Simulation summary

compound; space group; case; theory; remark; result
RuMoNbC; P6̄m2, No. 187; -; DFT (r2SCAN); -; density of states within about 0.2 eV of the Fermi level 0.580 states/eV per atom
Cu₂Co₃; Cm, No. 8; neutral interstitial N, simulation box of 30 atoms; BEEF-vdW; doubtful; net spin moment of the cell 26.65 μB
TiAu₃NaTe₄; P4̄3m, No. 215; Se on the Te site, sublattice concentration 1/16; DD-RSH-CAM; -; "calculated widest gap near the Fermi level 1.567 eV; calculated gap between filled and empty levels 1.567 eV"
NiCu2Al; I4/mmm; (100) surface, 7.0 Å film; hybrid DFT (HSE06); -; calculated band gap 0.00 eV
BaSr4Ca8; C2/m; (001) surface, 16.4 Å film; DFT (PBEsol); -; work function 2.54 eV
Al₄CuNiCo₂; Amm2, No. 38; Ga on the Al site (site 1 of 2), sublattice concentration 1/16; hybrid DFT (HSE06); -; density of states within about 0.4 eV of the Fermi level 0.254 states/eV per atom
Ca4N2Se; Cmcm; Br substituting for Se, 1 in 4; DFT (r2SCAN); -; "net spin moment of the cell 0.928 μB; largest spin moment on one atom 0.079 μB"
Ag₂LaSi₂; I4/mmm, No. 139; (100)-oriented surface, 8.5 Å thick film; hybrid DFT (HSE06); -; work function 3.79 eV